Simulation summary

r²SCAN+rVV10 run on (101) surface of α-cristobalite SiO2 with a single-silanol density of 4.9 nm⁻², etch step (*O)SiF2(CH3) + HF(g) + NH3(g) → *OH + NH3(g) + SiF3(CH3)(g) (HF breaking the last Si-O back bond, with NH3 as the proton's relay), cell area 1.63 nm² (remark: the saddle covers only a later part of the step) finished: Δμz per cell (TS − initial surface, z pointing out of the surface) = 0.02 e Å